DFT results

compound; symmetry; theory; result
C14H12Br2O6Zn; C2/c; r2SCAN+rVV10 shifted to the HSE06 gap; "onset of direct absorption at 1 per μm 4.42 eV; computed onset above band gap 0.01 eV; onset of direct absorption at 10 per μm 4.42 eV; direct absorption at 589 nm 0.00 per μm; efficiency of an ideal solar cell 0.5 μm thick by direct absorption 0.0 %"
Al5Ru6Fe; Immm; r2SCAN; net moment 0.00 μB per atom
Ta2BaN4; Cc; HSE06; computed band gap 3.63 eV
Zr3CrMn8; P1; r2SCAN; "resistivity times mean free path along worst axis 50.0 ×10⁻¹⁶ Ω m²; spin polarisation of current 15 %"
Ag2PdCa4; R-3m; r2SCAN; volume 27.3 Å³ per atom
Pt2ZrSc; Cmcm; r2SCAN; volume 18.4 Å³ per atom
TiAgCsCl6; P312; r2SCAN+rVV10 shifted to the HSE06 gap; "computed onset above band gap 0.00 eV; onset of direct absorption at 10 per μm 2.61 eV; direct absorption at 589 nm 0.00 per μm; efficiency of an ideal solar cell 0.5 μm thick by direct absorption 8.5 %"
ZnRuY3; Fmmm; r2SCAN; volume 23.8 Å³ per atom